Relaxed structures from a DFT study of these cases:
- a Si vacancy with added 2 H near the interface of Si2N2O on Si(001)
- a Si vacancy near the interface of Si2N2O on Si(001)

They can include metastable forms and reference structures, such as a clean host or a free molecule. Learned potentials proposed many of the starting structures, and made any amorphous part.

A periodic cell (H10N50O25Si160, charge +2), relaxed in r2SCAN:
245
Lattice="11.5491 0 0 0 11.5491 0 -0.0578 0.2343 28.0609" pbc="T T T"
O 7.36 7.461 0.114
N 11.32 0.236 0.177
N 3.494 3.333 0.364
Si 9.484 3.913 0.709
Si 6.536 11.481 0.67
Si 1.376 0.334 0.892
Si 5.094 3.699 0.914
Si 5.895 7.623 0.866
Si 1.362 7.767 0.907
Si 9.696 0.1 0.984
Si 10.475 7.808 0.982
Si 2.068 4.026 1.137
Si 1.895 9.807 2.033
Si 5.809 1.809 2.099
Si 9.617 5.871 2.069
Si 5.958 9.641 2.092
Si 9.521 2.068 2.244
Si 5.584 5.704 2.185
Si 9.754 9.671 2.242
Si 1.67 2.09 2.409
Si 1.918 5.982 2.364
Si 7.643 5.811 3.431
Si 3.895 9.758 3.363
Si 3.805 1.915 3.472
Si 7.619 1.99 3.577
Si 11.466 5.772 3.584
Si 7.783 9.62 3.552
Si 0.09 9.748 3.602
Si 11.354 2.041 3.73
Si 3.824 5.926 3.681
Si 3.827 0.043 4.868
Si 3.83 3.878 4.855
Si 7.668 3.937 4.881
Si 7.677 7.703 4.888
Si 11.531 7.763 4.899
Si 3.864 7.898 4.896
Si 7.695 11.58 4.892
Si 11.51 0.074 4.996
Si 11.474 3.947 5.034
Si 5.755 0.059 6.233
Si 5.743 3.939 6.229
Si 1.922 7.785 6.247
Si 1.925 0.068 6.274
Si 1.925 3.894 6.252
Si 9.539 3.934 6.316
Si 5.769 7.804 6.274
Si 9.596 7.753 6.263
Si 9.575 11.595 6.31
Si 1.915 1.993 7.625
Si 5.759 2.008 7.579
Si 9.583 1.992 7.64
Si 1.936 5.829 7.583
Si 5.735 5.845 7.609
Si 1.897 9.696 7.629
Si 5.763 9.722 7.638
Si 9.586 5.847 7.651
Si 9.58 9.675 7.651
Si 0.002 5.821 8.94
Si 3.846 2.021 8.955
Si 7.652 2.005 8.982
Si 11.527 1.999 8.973
Si 3.823 5.829 8.98
Si 7.653 5.85 8.991
Si 3.83 9.704 8.987
Si 7.663 9.705 9.018
Si 11.525 9.687 8.987
Si 3.826 0.121 10.315
Si 11.522 3.922 10.336
Si 0.003 7.729 10.295
Si 3.826 7.754 10.312
Si 7.658 7.763 10.339
Si -0.019 11.633 10.328
Si 7.703 0.11 10.36
Si 3.8 3.907 10.361
Si 7.701 3.906 10.361
Si 9.625 7.727 11.623
Si 1.91 0.154 11.678
Si 1.864 3.942 11.739
Si 5.73 3.927 11.718
Si 5.731 7.72 11.678
Si 1.916 7.785 11.669
Si 5.727 11.601 11.702
Si 9.627 11.643 11.719
Si 9.623 3.895 11.75
Si 6.097 1.991 12.939
Si 9.64 9.647 12.941
Si 9.586 5.858 13.046
Si 5.721 9.644 12.993
Si 1.912 9.755 12.951
Si 1.833 2.036 13.124
Si 5.784 5.822 13.098
Si 1.874 5.897 13.071
Si 9.706 1.978 13.158
H 3.14 2.102 13.859
Si 7.693 9.517 14.208
Si 3.786 9.684 14.326
Si 0.008 9.835 14.28
Si 3.841 5.812 14.417
Si 11.49 5.999 14.402
Si 7.7 5.767 14.465
Si 7.779 1.907 14.57
Si 0.014 2.043 14.701
H 3.956 1.143 15.542
Si 7.665 11.323 15.611
Si 7.619 7.724 15.743
Si -0.023 8.009 15.669
Si 3.775 7.789 15.76
Si 7.846 3.89 15.904
Si 0.023 4.193 15.854
Si 11.458 11.496 15.946
Si 3.845 11.283 16.038
Si 3.866 4.474 16.302
Si 9.569 8.215 16.933
Si 5.899 10.611 16.972
Si 1.821 7.881 17.118
Si 5.681 8.13 17.083
Si 9.381 11.116 17.186
Si 5.949 3.66 17.266
Si 9.759 4.417 17.345
Si 1.822 11.089 17.299
Si 1.757 4.723 17.399
O 9.284 1.004 18.01
N 1.869 9.437 18.011
N 1.618 6.353 18.078
N 9.105 9.587 18.061
N 6.091 2.181 18.269
H 10.096 3.326 18.281
O 5.328 7.226 18.437
O 1.525 3.513 18.488
Si 9.774 6.586 18.505
N 1.93 0.666 18.614
N 6.342 4.679 18.654
Si 6.165 0.477 18.759
N 8.251 7.159 19.094
Si 1.734 2.212 19.435
Si 8.864 1.446 19.507
Si 6.657 3.24 19.537
Si 5.519 5.958 19.459
Si 8.292 8.851 19.502
N 4.854 11.207 19.619
Si 3.314 0.342 19.733
N 10.992 7.045 19.705
Si 1.631 9.459 19.722
Si 1.088 6.579 19.751
N 7.507 0.474 19.894
H 7.902 6.681 19.922
O 6.804 9.384 19.932
N 3.38 2.051 19.967
N 8.259 3.006 19.978
N 4.117 5.122 20.008
O 0.05 9.662 20.042
N 2.088 7.921 20.376
O 10.143 1.153 20.451
N 2.505 10.634 20.62
Si 4.123 3.399 20.687
N 1.343 5.304 20.795
Si 10.823 8.42 20.761
Si 5.51 10.004 20.772
N 0.814 2.487 20.941
O 5.717 3.1 20.862
O 6.283 6.471 20.852
N 9.203 8.79 20.969
Si 3.004 5.465 21.257
N 4.723 8.58 21.44
Si 7.496 0.336 21.617
Si 10.855 2.057 21.603
Si 8.448 3.266 21.701
O 10.059 3.49 21.787
Si 1.341 3.895 21.805
Si 3.074 8.129 21.837
N 3.059 3.871 21.889
N 6.027 11.134 22
H 7.706 4.445 22.125
Si 5.905 7.448 22.132
O -0.027 8.229 22.213
Si 2.418 10.78 22.299
N 8.717 10.979 22.355
N 8.045 1.774 22.502
N 3.05 6.575 22.53
Si 8.669 9.298 22.515
O 3.611 0.199 22.699
N 7.148 8.491 22.768
O 1.068 11.417 22.86
N 2.605 9.265 23.012
Si 5.125 0.328 23.226
N 10.755 1.422 23.227
Si 9.141 0.717 23.428
N 5.168 2.039 23.392
N 0.802 4.256 23.444
H 6.05 2.531 23.453
N 5.375 6.383 23.476
H 6.751 8.845 23.641
Si 11.093 8.085 23.774
Si 0.813 1.082 23.907
O 7.94 6.067 23.865
N 10.532 6.503 23.937
N 9.719 9.123 23.942
N 2.197 2.122 23.968
Si 3.771 5.97 24.008
Si 3.872 2.607 24.312
Si 11.312 5.104 24.425
N 3.489 4.313 24.453
Si 6.524 5.963 24.62
Si 1.884 3.676 24.68
Si 2.198 9.37 24.668
Si 9.206 5.948 24.821
N 5.385 11.35 24.82
N 0.876 8.231 24.866
N 8.511 11.566 24.917
N 9.865 4.355 25.011
H 1.801 10.713 24.966
H 5.199 10.402 25.124
O 6.546 4.457 25.22
Si 9.192 10.035 25.305
N 3.204 6.789 25.417
O 0.563 0.713 25.468
O 6.429 7.101 25.789
O 3.457 9.3 25.761
N 0.666 5.534 25.875
Si 1.508 6.986 25.883
N 4.121 2.074 25.979
Si 5.404 0.965 26.077
O 8.061 9.194 26.133
N 6.849 1.948 26.152
O 8.918 6.689 26.241
N 9.784 1.741 26.328
N 1.622 3.237 26.345
O 10.401 10.493 26.304
Si 8.247 0.983 26.374
Si 9.752 3.437 26.441
Si 10.968 0.481 26.551
Si 6.864 3.618 26.596
Si 7.696 7.699 26.612
Si 3.551 7.941 26.661
Si 2.933 2.431 27.149
Si 0.787 4.423 27.257
N 8.359 3.884 27.362
N 1.989 7.666 27.402
O 5.438 11.644 27.464
O 5.771 4.24 27.575
H 10.019 8.181 27.631
N 10.778 3.986 27.694
O 4.716 8.014 27.743
O 2.405 1.011 27.796
N 8.135 0.288 28.013

A periodic cell (H10N50O25Si160, charge +2), relaxed in r2SCAN:
245
Lattice="11.5491 0 0 0 11.5491 0 -0.0578 0.2343 28.0609" pbc="T T T"
O 7.352 7.467 0.108
N 11.319 0.235 0.175
N 3.493 3.329 0.365
Si 9.485 3.914 0.712
Si 6.534 11.479 0.669
Si 1.377 0.333 0.89
Si 5.094 3.696 0.918
Si 5.888 7.625 0.865
Si 1.363 7.766 0.908
Si 9.696 0.095 0.987
Si 10.476 7.8 0.991
Si 2.068 4.021 1.141
Si 1.897 9.802 2.041
Si 5.811 1.802 2.1
Si 9.62 5.863 2.08
Si 5.966 9.633 2.103
Si 9.523 2.06 2.247
Si 5.584 5.701 2.185
Si 9.757 9.664 2.252
Si 1.672 2.081 2.411
Si 1.923 5.977 2.365
Si 7.643 5.795 3.443
Si 3.899 9.741 3.376
Si 3.807 1.9 3.477
Si 7.623 1.971 3.585
Si 11.473 5.758 3.591
Si 7.791 9.596 3.576
Si 0.092 9.732 3.616
Si 11.357 2.026 3.736
Si 3.826 5.91 3.688
Si 3.835 3.859 4.861
Si 7.673 3.916 4.892
Si -0.009 7.741 4.915
Si 7.69 7.672 4.919
Si 3.869 7.875 4.913
Si 3.832 11.577 4.878
Si 7.705 11.563 4.909
Si 11.518 0.06 5.008
Si 11.484 3.929 5.041
Si 5.744 3.912 6.239
Si 5.76 11.585 6.248
Si 1.933 3.867 6.264
Si 9.548 3.91 6.327
Si 9.618 7.705 6.301
Si 1.928 7.752 6.27
Si 5.77 7.771 6.298
Si 1.931 11.597 6.29
Si 9.588 11.575 6.333
Si 1.93 1.971 7.646
Si 5.764 1.985 7.596
Si 1.949 5.789 7.612
Si 5.736 5.805 7.636
Si 1.904 9.668 7.643
Si 9.608 1.978 7.665
Si 9.625 5.786 7.708
Si 9.595 9.643 7.665
Si 5.763 9.695 7.653
Si 0.004 1.969 9.013
Si 3.855 1.989 8.985
Si 7.664 1.998 8.992
Si 0.054 5.719 9.02
Si 3.824 5.774 9.02
Si 7.66 5.823 9.006
Si -0.012 9.639 9.007
Si 3.829 9.671 9.008
Si 7.67 9.681 9.022
Si 3.816 0.086 10.341
Si 7.714 0.094 10.347
Si 0.018 7.667 10.307
Si 3.825 7.712 10.328
Si 7.656 7.743 10.346
Si -0.015 11.591 10.343
Si 3.821 3.85 10.429
Si 7.723 3.891 10.386
Si 0.095 3.812 10.489
Si 9.628 7.691 11.612
Si 1.917 7.653 11.685
Si 5.728 7.705 11.691
Si 1.896 11.606 11.716
Si 5.748 11.608 11.685
Si 9.623 11.63 11.717
Si 5.756 3.929 11.754
Si 9.65 3.879 11.765
Si 2.015 3.73 11.99
Si 1.909 9.633 12.928
Si 9.646 9.62 12.91
Si 6.035 1.977 12.974
Si 5.712 9.66 12.965
Si 5.766 5.829 13.134
Si 9.609 5.845 13.059
Si 9.693 1.969 13.154
Si 1.953 5.804 13.157
Si 1.958 1.671 13.465
Si 7.693 9.496 14.16
Si -0.003 9.805 14.261
Si 3.783 9.809 14.308
Si 11.512 5.975 14.408
Si 7.707 5.756 14.457
Si 3.878 5.94 14.541
Si 7.765 1.976 14.554
Si 11.491 2.022 14.736
Si 3.184 0.303 15.313
H 3.37 3.054 15.489
Si 7.627 11.36 15.484
Si 7.64 7.724 15.721
Si -0.016 7.999 15.668
Si 3.794 7.959 15.743
H 4.382 1.002 15.889
Si 7.829 3.912 15.942
Si 0.023 4.194 15.884
Si 11.273 11.472 15.921
Si 3.8 4.276 16.227
Si 9.572 8.193 16.936
Si 1.85 7.951 17.096
Si 5.705 8.128 17.086
Si 6.266 10.514 17.067
Si 9.269 11.09 17.207
Si 1.668 11.196 17.223
Si 5.893 3.688 17.254
Si 9.76 4.408 17.36
Si 1.794 4.764 17.39
O 9.241 0.987 18.006
N 1.889 9.552 17.953
N 1.658 6.412 18.057
N 9.056 9.56 18.067
N 6.088 2.192 18.256
H 10.089 3.314 18.298
O 5.321 7.231 18.422
N 1.917 0.731 18.549
O 1.501 3.586 18.511
Si 9.767 6.573 18.515
N 6.326 4.694 18.645
Si 6.176 0.522 18.769
N 8.244 7.137 19.117
Si 1.719 2.266 19.417
Si 8.855 1.468 19.509
Si 6.649 3.261 19.521
Si 5.509 5.967 19.453
Si 8.275 8.826 19.518
N 4.841 11.226 19.546
Si 3.297 0.38 19.672
Si 1.1 6.619 19.72
N 10.995 7.068 19.687
Si 1.629 9.519 19.676
N 7.499 0.499 19.906
N 3.366 2.079 19.942
H 7.904 6.651 19.943
O 6.79 9.401 19.907
N 8.248 3.025 19.975
N 4.108 5.142 20
O 0.041 9.685 19.995
N 2.087 7.978 20.336
O 10.142 1.177 20.438
N 2.489 10.695 20.583
Si 4.112 3.421 20.674
Si 10.828 8.443 20.741
Si 5.49 10.028 20.743
O 5.704 3.114 20.844
N 1.34 5.352 20.785
O 6.266 6.494 20.844
N 0.8 2.523 20.928
N 9.203 8.806 20.966
Si 2.999 5.49 21.249
N 4.714 8.607 21.416
Si 7.481 0.356 21.623
Si 10.847 2.083 21.598
Si 8.431 3.284 21.7
O 10.042 3.512 21.784
Si 1.327 3.933 21.791
Si 3.063 8.161 21.81
N 3.045 3.894 21.874
N 5.997 11.163 21.968
H 7.685 4.462 22.119
Si 5.891 7.471 22.123
O -0.026 8.26 22.196
Si 2.405 10.82 22.27
N 8.7 10.997 22.356
N 8.033 1.792 22.503
N 3.049 6.61 22.512
Si 8.664 9.314 22.513
O 3.595 0.233 22.682
N 7.137 8.514 22.754
O 1.055 11.448 22.839
N 2.594 9.302 22.98
Si 5.107 0.353 23.213
N 10.744 1.444 23.22
Si 9.133 0.736 23.429
N 5.158 2.064 23.38
N 0.795 4.282 23.434
H 6.043 2.547 23.464
N 5.369 6.403 23.468
H 6.74 8.868 23.627
Si 11.091 8.102 23.758
Si 0.805 1.104 23.9
O 7.933 6.083 23.855
N 10.526 6.522 23.927
N 9.716 9.139 23.933
N 2.189 2.144 23.961
Si 3.763 5.994 23.997
Si 3.863 2.626 24.309
N 3.483 4.335 24.44
Si 11.307 5.124 24.422
Si 6.517 5.98 24.614
Si 2.196 9.39 24.644
Si 1.877 3.699 24.674
Si 9.198 5.965 24.812
N 0.88 8.245 24.844
N 5.381 11.369 24.8
H 1.795 10.732 24.946
N 8.508 11.581 24.916
N 9.861 4.373 25.007
H 5.204 10.419 25.102
O 6.543 4.476 25.22
Si 9.19 10.049 25.301
N 3.201 6.807 25.408
O 0.556 0.727 25.458
O 3.455 9.316 25.738
O 6.423 7.122 25.778
N 0.667 5.549 25.868
Si 1.505 7.004 25.875
N 4.117 2.084 25.971
Si 5.404 0.976 26.071
N 6.847 1.96 26.147
O 8.059 9.207 26.126
O 8.909 6.702 26.231
N 9.783 1.754 26.327
N 1.622 3.253 26.339
O 10.403 10.503 26.294
Si 8.246 0.995 26.378
Si 9.75 3.451 26.438
Si 10.967 0.492 26.55
Si 6.862 3.63 26.596
Si 7.689 7.713 26.608
Si 3.547 7.963 26.652
Si 2.929 2.437 27.145
Si 0.787 4.435 27.257
N 8.357 3.894 27.361
N 1.984 7.687 27.393
O 5.443 11.646 27.453
O 5.766 4.242 27.575
H 10.017 8.174 27.64
N 10.776 4 27.689
O 4.71 8.033 27.738
O 2.397 1.013 27.785
N 8.136 0.29 28.01

A periodic cell (H10N50O25Si160, charge +3, net moment 1 μB), relaxed in r2SCAN:
245
Lattice="11.5491 0 0 0 11.5491 0 -0.0578 0.2343 28.0609" pbc="T T T"
O 7.363 7.465 0.112
N 11.325 0.235 0.179
N 3.494 3.335 0.366
Si 9.488 3.916 0.702
Si 6.546 11.482 0.66
Si 1.381 0.336 0.884
Si 5.092 3.695 0.916
Si 5.899 7.623 0.856
Si 1.369 7.768 0.897
Si 9.704 0.102 0.978
Si 10.479 7.811 0.98
Si 2.07 4.033 1.128
Si 1.906 9.806 2.04
Si 5.81 1.806 2.121
Si 9.625 5.873 2.074
Si 5.962 9.641 2.099
Si 5.598 5.705 2.191
Si 9.764 9.671 2.249
Si 9.527 2.075 2.252
Si 1.684 2.096 2.419
Si 1.929 5.984 2.365
Si 7.653 5.812 3.435
Si 3.905 9.762 3.364
Si 3.812 1.909 3.485
Si 7.629 1.986 3.585
Si 11.477 5.779 3.581
Si 7.789 9.624 3.554
Si 0.103 9.753 3.602
Si 11.366 2.038 3.733
Si 3.836 5.924 3.68
Si 3.839 3.881 4.873
Si 7.677 3.942 4.894
Si 7.691 7.703 4.896
Si -0.001 7.766 4.898
Si 3.877 7.897 4.903
Si 3.844 11.588 4.888
Si 7.707 11.577 4.907
Si 11.526 0.074 5.009
Si 11.488 3.955 5.04
Si 5.755 3.936 6.241
Si 1.936 7.786 6.249
Si 1.939 0.07 6.286
Si 5.77 0.062 6.251
Si 1.935 3.894 6.263
Si 9.552 3.934 6.319
Si 5.78 7.807 6.279
Si 9.619 7.756 6.259
Si 9.589 11.596 6.319
Si 1.936 1.992 7.638
Si 5.781 2.009 7.6
Si 9.596 1.995 7.646
Si 1.952 5.836 7.596
Si 5.751 5.849 7.621
Si 1.918 9.691 7.638
Si 9.605 5.856 7.652
Si 5.78 9.721 7.652
Si 9.592 9.668 7.652
Si -0.004 1.998 8.974
Si 3.864 2.025 8.969
Si 7.68 2.009 8.997
Si 0.02 5.818 8.95
Si 3.837 5.828 8.994
Si 7.679 5.849 8.989
Si -0.01 9.672 8.983
Si 3.844 9.71 9.001
Si 7.686 9.707 9.023
Si 3.87 0.127 10.331
Si -0.017 3.909 10.348
Si 0.011 7.727 10.309
Si 3.841 7.759 10.325
Si 7.66 7.767 10.344
Si 11.518 11.625 10.314
Si 7.7 0.099 10.36
Si 3.851 3.905 10.379
Si 7.707 3.929 10.36
Si 9.622 7.722 11.63
Si 1.924 0.113 11.664
Si 5.793 3.922 11.722
Si 9.635 3.902 11.748
Si 5.736 7.72 11.704
Si 1.924 7.764 11.677
Si 5.778 11.643 11.712
Si 9.634 11.637 11.717
Si 1.911 3.961 11.758
Si 9.627 9.647 12.946
Si 1.529 2.01 12.993
Si 1.907 9.734 12.957
Si 5.716 9.676 12.98
Si 5.887 2.014 13.078
Si 9.708 1.98 13.147
Si 5.763 5.812 13.109
Si 1.917 5.892 13.114
Si 9.58 5.858 13.054
H 4.647 2.07 13.913
Si 7.679 9.523 14.222
Si 3.782 9.705 14.332
Si 0.003 9.825 14.282
Si 11.494 5.997 14.392
Si 7.778 1.928 14.538
Si 3.85 5.809 14.496
Si 7.689 5.761 14.469
Si -0.004 2.054 14.781
H 3.817 1.187 15.56
Si 7.649 11.357 15.599
Si 7.602 7.723 15.741
Si 3.769 7.81 15.72
Si -0.03 7.999 15.671
Si 7.818 3.881 15.909
Si 0.017 4.228 15.883
Si 3.798 11.316 16.021
Si 11.439 11.472 15.953
Si 3.804 4.23 16.235
Si 9.558 8.213 16.929
Si 5.867 10.639 16.947
Si 1.836 7.87 17.12
Si 5.654 8.142 17.074
Si 9.354 11.113 17.188
Si 5.895 3.656 17.252
Si 9.73 4.416 17.342
Si 1.81 11.076 17.308
Si 1.796 4.7 17.4
O 9.285 1.002 18.006
N 1.859 9.427 18.011
N 1.644 6.345 18.072
N 9.094 9.583 18.053
N 6.087 2.182 18.266
H 10.091 3.331 18.276
O 5.313 7.241 18.43
O 1.487 3.513 18.503
Si 9.765 6.578 18.501
N 1.918 0.66 18.613
N 6.32 4.681 18.636
Si 6.158 0.489 18.752
N 8.245 7.154 19.088
Si 1.722 2.209 19.435
Si 5.501 5.961 19.44
Si 8.857 1.451 19.501
Si 6.65 3.25 19.521
Si 8.284 8.844 19.499
N 4.85 11.204 19.607
Si 3.31 0.342 19.727
Si 1.092 6.573 19.74
N 10.995 7.044 19.687
Si 1.628 9.455 19.726
N 7.504 0.47 19.884
H 7.887 6.672 19.91
O 6.799 9.382 19.922
N 3.372 2.05 19.959
N 8.252 3.011 19.972
N 4.104 5.125 20.002
O 0.048 9.662 20.042
O 10.135 1.157 20.448
N 2.086 7.918 20.375
N 2.506 10.632 20.617
Si 4.118 3.402 20.675
N 1.336 5.306 20.798
O 6.271 6.469 20.837
Si 10.822 8.413 20.752
Si 5.503 10.001 20.761
N 0.81 2.481 20.947
O 5.71 3.105 20.851
N 9.201 8.784 20.962
Si 2.998 5.464 21.256
N 4.72 8.579 21.436
Si 7.492 0.332 21.606
Si 10.847 2.059 21.601
Si 8.439 3.267 21.694
O 10.051 3.491 21.79
Si 1.337 3.893 21.799
Si 3.073 8.126 21.834
N 3.056 3.868 21.886
N 6.023 11.131 21.991
H 7.694 4.441 22.126
Si 5.902 7.444 22.118
O -0.03 8.22 22.206
Si 2.418 10.778 22.296
N 8.711 10.974 22.352
N 8.04 1.769 22.494
N 3.046 6.574 22.531
Si 8.667 9.293 22.508
O 3.609 0.193 22.708
N 7.147 8.486 22.759
O 1.067 11.411 22.859
N 2.603 9.263 23.009
Si 5.127 0.322 23.221
N 10.751 1.42 23.226
Si 9.138 0.715 23.416
N 5.175 2.032 23.392
H 6.054 2.532 23.421
N 0.802 4.254 23.445
N 5.375 6.381 23.472
H 6.736 8.853 23.62
Si 11.094 8.083 23.766
Si 0.811 1.08 23.898
O 7.941 6.067 23.867
N 10.533 6.502 23.939
N 9.72 9.122 23.938
N 2.2 2.117 23.967
Si 3.772 5.967 24.001
Si 3.876 2.606 24.299
Si 11.312 5.103 24.423
N 3.492 4.31 24.451
Si 6.523 5.967 24.616
Si 1.888 3.67 24.669
Si 2.198 9.372 24.663
Si 9.207 5.949 24.822
N 5.393 11.346 24.818
N 0.875 8.232 24.864
N 8.518 11.566 24.915
N 9.866 4.355 25.015
H 1.802 10.713 24.971
H 5.201 10.4 25.123
O 6.545 4.464 25.228
Si 9.197 10.033 25.299
N 3.204 6.782 25.418
O 0.566 0.717 25.466
O 6.427 7.106 25.788
O 3.46 9.298 25.758
N 0.658 5.542 25.881
Si 1.507 6.988 25.876
N 4.126 2.075 25.974
Si 5.409 0.966 26.066
O 8.067 9.199 26.137
N 6.855 1.948 26.155
O 8.918 6.689 26.244
N 9.787 1.741 26.34
N 1.626 3.241 26.341
O 10.401 10.494 26.309
Si 8.253 0.983 26.362
Si 9.756 3.437 26.439
Si 10.97 0.48 26.542
Si 6.869 3.619 26.593
Si 7.697 7.702 26.605
Si 3.555 7.938 26.652
Si 2.938 2.435 27.135
Si 0.787 4.427 27.247
N 8.363 3.884 27.365
N 1.991 7.668 27.399
O 5.441 11.655 27.466
O 5.779 4.226 27.586
H 10.021 8.182 27.63
N 10.784 3.981 27.7
O 4.711 8.014 27.748
O 2.413 1.02 27.802
N 8.142 0.289 28.018

A periodic cell (H10N50O25Si160, charge +4), relaxed in r2SCAN:
245
Lattice="11.5491 0 0 0 11.5491 0 -0.0578 0.2343 28.0609" pbc="T T T"
O 7.366 7.465 0.117
N 11.322 0.239 0.182
N 3.488 3.336 0.367
Si 9.483 3.919 0.696
Si 6.545 11.481 0.656
Si 1.378 0.336 0.882
Si 5.086 3.694 0.913
Si 5.901 7.621 0.855
Si 1.366 7.767 0.896
Si 9.701 0.102 0.976
Si 10.476 7.81 0.977
Si 2.065 4.035 1.125
Si 1.903 9.803 2.042
Si 5.804 1.804 2.124
Si 9.622 5.873 2.073
Si 5.957 9.64 2.102
Si 5.6 5.702 2.193
Si 9.762 9.668 2.248
Si 9.524 2.079 2.251
Si 1.684 2.097 2.421
Si 1.926 5.984 2.367
Si 7.653 5.807 3.433
Si 3.902 9.762 3.361
Si 3.808 1.904 3.483
Si 7.787 9.625 3.55
Si 7.626 1.981 3.582
Si 11.472 5.777 3.578
Si 0.101 9.753 3.599
Si 11.362 2.033 3.728
Si 3.835 5.92 3.676
Si 3.837 3.878 4.869
Si 7.676 3.938 4.891
Si 7.69 7.701 4.891
Si -0.004 7.763 4.895
Si 3.875 7.894 4.898
Si 3.843 11.585 4.888
Si 7.705 11.573 4.906
Si 11.526 0.071 5.006
Si 11.487 3.951 5.035
Si 5.768 0.059 6.247
Si 5.753 3.928 6.235
Si 1.934 7.782 6.242
Si 1.937 0.066 6.282
Si 1.933 3.886 6.256
Si 9.552 3.922 6.314
Si 5.778 7.806 6.273
Si 9.617 7.755 6.253
Si 9.588 11.592 6.313
Si 1.935 1.987 7.633
Si 5.78 2.004 7.596
Si 9.596 1.985 7.644
Si 1.951 5.83 7.583
Si 5.752 5.844 7.609
Si 9.605 5.849 7.637
Si 1.918 9.687 7.631
Si 5.779 9.719 7.646
Si 9.59 9.666 7.646
Si 0.019 5.811 8.935
Si -0.003 1.987 8.971
Si 3.861 2.017 8.964
Si 7.678 2 8.992
Si 3.836 5.821 8.979
Si 7.681 5.843 8.974
Si -0.011 9.668 8.973
Si 3.843 9.706 8.995
Si 7.684 9.709 9.018
Si 3.869 0.121 10.327
Si -0.021 3.903 10.334
Si 7.714 3.922 10.344
Si 0.004 7.718 10.29
Si 3.844 7.75 10.309
Si 7.67 7.761 10.324
Si 11.517 11.614 10.312
Si 7.692 0.097 10.364
Si 3.853 3.901 10.366
Si 9.624 7.721 11.62
Si 1.909 3.947 11.742
Si 5.799 3.909 11.699
Si 9.636 3.899 11.741
Si 5.746 7.721 11.676
Si 1.919 7.764 11.65
Si 1.928 11.643 11.665
Si 5.766 11.638 11.723
Si 9.631 11.63 11.712
Si 9.631 9.641 12.94
Si 1.518 1.994 12.977
Si 9.579 5.855 13.045
Si 1.907 9.71 12.962
Si 5.727 9.656 12.975
Si 5.89 2.021 13.081
Si 9.711 1.975 13.136
Si 5.802 5.81 13.072
Si 1.865 5.895 13.082
H 4.657 2.111 13.929
Si 7.686 9.516 14.217
Si 3.795 9.629 14.32
Si -0.002 9.823 14.278
Si 3.848 5.783 14.381
Si 11.478 6.003 14.4
Si 7.786 1.918 14.533
Si 7.696 5.764 14.472
Si 0 2.038 14.777
H 3.787 1.091 15.454
Si 7.659 11.346 15.596
Si 7.613 7.724 15.745
Si 11.515 8.006 15.677
Si 3.775 7.748 15.788
Si 7.852 3.875 15.897
Si 0.009 4.218 15.87
Si 3.789 11.252 16.02
Si 11.439 11.463 15.959
Si 3.863 4.556 16.326
Si 9.559 8.211 16.943
Si 5.876 10.642 16.947
Si 1.806 7.874 17.135
Si 5.681 8.142 17.098
Si 9.353 11.112 17.193
Si 5.963 3.683 17.274
Si 1.806 11.069 17.313
Si 9.741 4.416 17.361
Si 1.737 4.734 17.416
O 9.282 1.003 18.005
N 1.853 9.424 18.021
N 1.602 6.357 18.091
N 9.093 9.584 18.061
N 6.081 2.199 18.266
H 10.109 3.316 18.276
O 5.326 7.236 18.447
O 1.529 3.505 18.478
Si 9.766 6.583 18.52
N 1.926 0.659 18.61
N 6.351 4.695 18.659
Si 6.155 0.492 18.755
N 8.242 7.158 19.099
Si 1.731 2.206 19.436
Si 8.862 1.45 19.504
Si 6.658 3.25 19.541
Si 5.519 5.966 19.47
Si 8.283 8.849 19.509
N 4.85 11.204 19.606
Si 3.311 0.338 19.732
N 10.982 7.046 19.715
Si 1.623 9.456 19.736
Si 1.078 6.583 19.769
N 7.499 0.48 19.885
H 7.893 6.681 19.927
O 6.796 9.386 19.921
N 3.378 2.047 19.962
N 8.261 3.011 19.973
N 4.115 5.122 20.002
O 0.041 9.666 20.044
O 10.14 1.152 20.447
N 2.081 7.921 20.386
N 2.504 10.633 20.622
Si 4.121 3.396 20.683
N 1.341 5.299 20.795
Si 10.814 8.425 20.768
Si 5.503 10.003 20.766
N 0.813 2.483 20.938
O 5.715 3.104 20.862
O 6.282 6.473 20.861
N 9.193 8.789 20.974
Si 3.004 5.463 21.257
N 4.719 8.58 21.439
Si 7.491 0.339 21.61
Si 10.853 2.055 21.599
Si 8.451 3.272 21.698
O 10.063 3.491 21.785
Si 1.34 3.891 21.804
Si 3.073 8.127 21.843
N 3.059 3.868 21.887
N 6.021 11.137 21.991
H 7.708 4.451 22.122
Si 5.901 7.454 22.138
O -0.029 8.237 22.216
Si 2.419 10.779 22.302
N 8.71 10.981 22.354
N 8.044 1.776 22.495
N 3.048 6.572 22.53
Si 8.661 9.3 22.52
O 3.608 0.198 22.708
N 7.139 8.501 22.775
O 1.065 11.411 22.862
N 2.606 9.265 23.017
Si 5.125 0.326 23.223
N 10.754 1.422 23.226
Si 9.14 0.72 23.418
N 5.174 2.036 23.393
H 6.054 2.534 23.431
N 0.801 4.255 23.444
N 5.372 6.388 23.482
H 6.725 8.881 23.628
Si 11.092 8.091 23.775
Si 0.812 1.08 23.901
O 7.938 6.072 23.869
N 10.532 6.508 23.936
N 9.716 9.126 23.947
N 2.199 2.119 23.966
Si 3.77 5.969 24.006
Si 3.874 2.608 24.301
Si 11.31 5.107 24.419
N 3.49 4.311 24.452
Si 6.521 5.97 24.623
Si 1.886 3.672 24.67
Si 2.199 9.376 24.671
Si 9.206 5.955 24.82
N 5.391 11.346 24.819
N 0.873 8.24 24.872
N 8.517 11.569 24.916
N 9.864 4.359 25.011
H 1.809 10.721 24.974
H 5.192 10.401 25.124
O 6.541 4.465 25.227
Si 9.193 10.036 25.307
N 3.201 6.785 25.419
O 0.565 0.718 25.468
O 6.427 7.105 25.797
O 3.458 9.301 25.768
N 0.657 5.543 25.877
Si 1.504 6.991 25.877
N 4.123 2.075 25.975
Si 5.405 0.965 26.067
O 8.063 9.204 26.146
N 6.851 1.948 26.157
O 8.921 6.695 26.243
N 9.784 1.745 26.341
N 1.622 3.241 26.341
O 10.396 10.498 26.318
Si 8.25 0.986 26.36
Si 9.753 3.442 26.435
Si 10.967 0.484 26.542
Si 6.865 3.619 26.592
Si 7.698 7.705 26.608
Si 3.554 7.937 26.656
Si 2.934 2.435 27.133
Si 0.784 4.429 27.244
N 8.359 3.888 27.362
N 1.99 7.665 27.403
O 5.438 11.654 27.467
O 5.775 4.224 27.586
H 10.019 8.182 27.627
N 10.78 3.984 27.698
O 2.411 1.021 27.805
O 4.71 8.008 27.751
N 8.141 0.291 28.021
